* clean TiN(100), reaction Mo(CO)6 → Mo(CO)5* + CO* at a full inhibitor layer of butanethiol (bound by BuSH → C4H9S* + ½ H2; 5.6 per nm²), at a gas pressure of 10 Pa, in a 1.78 nm² simulation cell: transition-state theory on rev-vdW-DF2//r²SCAN+rVV10 (remark: not checked against measurements; from a constrained structure, not a true saddle; its electronic state is in doubt; the final products' energy is unknown; the reference layer relaxed to a lower form; with estimated vibrations) log10(net TOF / s⁻¹) at 150 °C, without competing reactions -63.5, log10(net TOF / s⁻¹) at 250 °C, without competing reactions -51.8, log10(net TOF / s⁻¹) at 350 °C, without competing reactions -43.7
* amorphous HfO2 with 6.7 OH per nm², reaction Hf(NMe2)4 → HfC8H24N4(H)* (in which the surface's O-H bond parts, with what it took from the surface in brackets; Hf(NMe2)4 = tetrakis(dimethylamido)hafnium) at a full inhibitor layer of isopropanol (bound by iPrOH + OH* → C3H7O* + H2O; 5.0 per nm²), less one molecule per cell,, 1.19 nm² cell, gas at 10 Pa: transition-state theory on ωB97M-V//r²SCAN+rVV10 (remark: not checked against measurements; one patch of a glass that a learned potential made; the product can fall back, so it assumes a further step that takes 1 s; with estimated vibrations) log10(net TOF / s⁻¹) at 150 °C, without competing reactions -23.7, log10(net TOF / s⁻¹) at 250 °C, without competing reactions -23.2, log10(net TOF / s⁻¹) at 350 °C, without competing reactions -22.8
* amorphous SiO$_2$ with 4.1 OH/nm², reaction O-H* + MoO2Cl2 → O-MoO2Cl* + HCl at a full inhibitor layer of octylphosphonic acid (bound by OctPO3H2 + OH* → PC8H18O3* + H2O; 4.1 per nm²), less one molecule per cell,, at a gas pressure of 10 Pa, in a 1.45 nm² simulation cell: transition-state theory on rev-vdW-DF2//r²SCAN+rVV10 (remark: not checked against measurements; from a constrained structure, not a true saddle; one patch of a glass that a learned potential made; the reference layer relaxed to a lower form; the separated products may be too high; the slab has a lower form; the top may be a constrained point on the way into the layer; with estimated vibrations) log10(net TOF / s⁻¹) at 250 °C, without competing reactions -0.8, log10(net TOF / s⁻¹) at 400 °C, without competing reactions -0.8, log10(net TOF / s⁻¹) at 550 °C, without competing reactions -0.8
* amorphous MoO$_3$ with 4.1 OH/nm² (model of the native oxide on Mo), reaction O-H* + Ru(EtCp)2 → O-Ru(EtCp)* + EtCpH (Ru(EtCp)2 = bis(ethylcyclopentadienyl)ruthenium) at a full inhibitor layer of bis(dimethylamino)dimethylsilane (bound by SiMe2(NMe2)2 + H* → SiC4H12N* + C2H7N; 2.0 per nm²), less one molecule per cell,, at a gas pressure of 10 Pa, in a 1.46 nm² simulation cell: transition-state theory on rev-vdW-DF2//r²SCAN+rVV10 (remark: not checked against measurements; from a constrained structure, not a true saddle; one patch of a glass that a learned potential made; the adsorbed precursor is ionized, so this holds only at about one per cell; with estimated vibrations) log10(net TOF / s⁻¹) at 150 °C, without competing reactions -13.3, log10(net TOF / s⁻¹) at 250 °C, without competing reactions -11.0, log10(net TOF / s⁻¹) at 350 °C, without competing reactions -9.4
* W(110), with half a layer of O in threefold hollows (2×1), reaction MoCl5 → MoCl4* + Cl*, 1.13 nm² cell, gas at 10 Pa: transition-state theory on optB88-vdW//r²SCAN+rVV10 (remark: r2SCAN+rVV10 missed its lab check on sticking probabilities; an upper limit; no saddle was found) log10(net TOF / s⁻¹) at 150 °C, without competing reactions 4.2, log10(net TOF / s⁻¹) at 250 °C, without competing reactions 4.1, log10(net TOF / s⁻¹) at 350 °C, without competing reactions 4.1, log10(net TOF / s⁻¹) at 450 °C, without competing reactions 4.1
* a-Si$_3$N$_4$ with 4.3 F/nm² and 4.3 NH/nm², reaction N-H* + RuCp2 → N-Ru(C5H5)* + CpH (RuCp2 = bis(cyclopentadienyl)ruthenium), at a gas pressure of 10 Pa, in a 1.16 nm² simulation cell: transition-state theory on optB88-vdW//r²SCAN+rVV10 (remark: r2SCAN+rVV10 missed its lab check on sticking probabilities; a higher saddle may lie on the way; its edge-sharing tetrahedra may be unusually reactive; one patch of a glass that a learned potential made; the product can fall back, so it assumes a further step that takes 1 s; the slab has a lower form) log10(net TOF / s⁻¹) at 150 °C, without competing reactions -20.5, log10(net TOF / s⁻¹) at 250 °C, without competing reactions -16.0, log10(net TOF / s⁻¹) at 350 °C, without competing reactions -12.7, log10(net TOF / s⁻¹) at 450 °C, without competing reactions -10.5
* bare C54 TiSi$_2$(001) surface, reaction C4H12NSi* → CH3* + C3H9NSi* at a full inhibitor layer of bis(dimethylamino)dimethylsilane (bound by SiMe2(NMe2)2 → SiC4H12N* + C2H6N*; 1.3 per nm²), 1.57 nm² periodic slab model: transition-state theory on rev-vdW-DF2//r²SCAN+rVV10 (remark: r2SCAN+rVV10 missed its lab check on layers' densities and losses; faster ways of decomposing weren't searched; the product can fall back, so it assumes a further step that takes 1 s; the products may lie far above their lowest places; the slab has a lower form; with estimated vibrations) log10(net TOF / s⁻¹) at 150 °C, without competing reactions -5.5, log10(net TOF / s⁻¹) at 250 °C, without competing reactions -4.6, log10(net TOF / s⁻¹) at 350 °C, without competing reactions -4.0, log10(net TOF / s⁻¹) at 450 °C, without competing reactions -3.5
* bare W-terminated (0001) WC, reaction [C6H5N]H* + Hf(NMe2)4 → [C6H5N]Hf(NMe2)3* + HNMe2 (Hf(NMe2)4 = tetrakis(dimethylamido)hafnium) at a full inhibitor layer of aniline (bound by aniline → C6H6N* + ½ H2; 3.4 per nm²), at a gas pressure of 10 Pa, in a 0.88 nm² simulation cell: transition-state theory on rev-vdW-DF2//r²SCAN+rVV10 (remark: not checked against measurements; crowded by its periodic images; the layer has a lower form; with estimated vibrations) log10(net TOF / s⁻¹) at 150 °C, without competing reactions 0.3, log10(net TOF / s⁻¹) at 250 °C, without competing reactions -1.1, log10(net TOF / s⁻¹) at 350 °C, without competing reactions -2.0
* amorphous Al$_2$O$_3$ with 7.2 OH/nm², reaction O-H* + ZnEt2 → O-ZnEt* + C2H6 (ZnEt2 = diethylzinc) at a full inhibitor layer of aniline (bound by aniline + OH* → C6H6N* + H2O; 4.5 per nm²), at a gas pressure of 10 Pa, in a 1.11 nm² simulation cell: transition-state theory on ωB97M-V//r²SCAN+rVV10 (remark: not checked against measurements; one patch of a glass that a learned potential made; the slab has a lower form; with estimated vibrations) log10(net TOF / s⁻¹) at 150 °C, without competing reactions -17.3, log10(net TOF / s⁻¹) at 250 °C, without competing reactions -14.2, log10(net TOF / s⁻¹) at 350 °C, without competing reactions -12.1
* hydroxylated wurtzite ZnO(0001), with 5.6 bridging OH per nm², reaction Mo(CO)6 → Mo(CO)5* + CO, 1.08 nm² cell, gas at 10 Pa: transition-state theory on rev-vdW-DF2//r²SCAN+rVV10 (remark: this method missed its lab check on sticking probabilities; the polar slab has an unscreened field) log10(net TOF / s⁻¹) at 150 °C, without competing reactions -7.6, log10(net TOF / s⁻¹) at 250 °C, without competing reactions -6.1, log10(net TOF / s⁻¹) at 350 °C, without competing reactions -5.1, log10(net TOF / s⁻¹) at 450 °C, without competing reactions -4.3
* bare ruthenium(0001), reaction Ru(tmm)(CO)3 → C7H5O3Ru* + H* (by C-H scission; Ru(tmm)(CO)3 = tricarbonyl(trimethylenemethane)ruthenium) at a full inhibitor layer of hexafluoroacetylacetone (enol) (bound by Hhfac → C5HO2F6* + ½ H2; 2.5 per nm²), at a gas pressure of 10 Pa, in a 1.57 nm² simulation cell: transition-state theory on r²SCAN+rVV10 (remark: not checked against measurements; assumes that the H is carried off; the inhibitors move aside, over an unknown barrier; with estimated vibrations) log10(net TOF / s⁻¹) at 150 °C, without competing reactions -12.4, log10(net TOF / s⁻¹) at 250 °C, without competing reactions -10.3, log10(net TOF / s⁻¹) at 350 °C, without competing reactions -8.8
* bare copper(111), reaction [C6H5N]H* + SiH2(NEt2)2 → [C6H5N]SiH2(NEt2)* + HNEt2 (SiH2(NEt2)2 = bis(diethylamino)silane) at a full inhibitor layer of aniline (bound by aniline → C6H6N* + ½ H2; 5.4 per nm²), less one molecule per cell,, at a gas pressure of 10 Pa, in a 1.48 nm² simulation cell: transition-state theory on r²SCAN+rVV10 (remark: not checked against measurements; a higher saddle may lie on the way; an unconfirmed saddle; with estimated vibrations) log10(net TOF / s⁻¹) at 150 °C, without competing reactions -24.9, log10(net TOF / s⁻¹) at 250 °C, without competing reactions -20.7, log10(net TOF / s⁻¹) at 350 °C, without competing reactions -17.8
* bare Mo(110), reaction Mo(PhEt)2 → Mo(PhEt)* + PhEt* (Mo(PhEt)2 = bis(ethylbenzene)molybdenum) at a full inhibitor layer of acetylacetone (enol) (bound by Hacac → C5H7O2* + ½ H2; 3.3 per nm²), less one molecule per cell,, 1.54 nm² cell, gas at 10 Pa: transition-state theory on r²SCAN+rVV10 (remark: not checked against measurements; a by-product's leaving isn't counted; a spectator ligand has slipped on or left its metal; from a constrained structure, not a true saddle; other bonds change too; the top may be a constrained point on the way into the layer; with estimated vibrations) log10(net TOF / s⁻¹) at 150 °C, without competing reactions -24.1, log10(net TOF / s⁻¹) at 250 °C, without competing reactions -20.0, log10(net TOF / s⁻¹) at 350 °C, without competing reactions -17.1
* hydroxylated monoclinic ZrO2(-111), with 4.5 bridging OH per nm², reaction [C2H5O]* + MoCl5 → Cl* + [C2H5O]MoCl4 at a full inhibitor layer of ethanol (bound by EtOH + OH* → C2H5O* + H2O; 4.5 per nm²), less one molecule per cell,, 1.33 nm² cell, gas at 10 Pa: transition-state theory on HSE06-D3(BJ)//r²SCAN+rVV10 (remark: not checked against measurements; in the adsorbed product the ligand only bridges to the surface; no saddle was found; the products lie above the transition state; with estimated vibrations) log10(net TOF / s⁻¹) at 250 °C, without competing reactions 4.1, log10(net TOF / s⁻¹) at 400 °C, without competing reactions 4.1, log10(net TOF / s⁻¹) at 550 °C, without competing reactions 4.0
* native oxide of tungsten, modeled as amorphous WO$_3$ with 4.1 OH per nm², reaction Si(nPr)(OMe)3 → Si(nPr)(OMe)2* + OMe* (Si(nPr)(OMe)3 = trimethoxy(propyl)silane), at a gas pressure of 10 Pa, in a 1.46 nm² simulation cell: transition-state theory on ωB97M-V//r²SCAN+rVV10 (remark: r2SCAN+rVV10 missed its lab check on sticking probabilities; a higher saddle may lie on the way; an unconfirmed saddle; from a constrained structure, not a true saddle; one patch of a glass that a learned potential made; the product can fall back, so it assumes a further step that takes 1 s; with estimated vibrations) log10(net TOF / s⁻¹) at 150 °C, without competing reactions -5.2, log10(net TOF / s⁻¹) at 250 °C, without competing reactions -7.7, log10(net TOF / s⁻¹) at 350 °C, without competing reactions -9.5, log10(net TOF / s⁻¹) at 450 °C, without competing reactions -10.7
* Si(100)-(2×1), with one NH2 and one H on each dimer, and every NH2 on the same side of the row, reaction [C4H9S]* + Ru(EtCp)2 → EtCp* + [C4H9S]Ru(EtCp) (Ru(EtCp)2 = bis(ethylcyclopentadienyl)ruthenium) at a full inhibitor layer of butanethiol (bound by BuSH + NH2* → C4H9S* + NH3; 3.4 per nm²), less one molecule per cell,, 1.18 nm² cell, gas at 10 Pa: transition-state theory on HSE06-D3(BJ)//r²SCAN+rVV10 (remark: not checked against measurements; a higher saddle may lie on the way; crowded by its periodic images; from a constrained structure, not a true saddle; with estimated vibrations) log10(net TOF / s⁻¹) at 150 °C, without competing reactions -38.2, log10(net TOF / s⁻¹) at 250 °C, without competing reactions -31.5, log10(net TOF / s⁻¹) at 350 °C, without competing reactions -27.0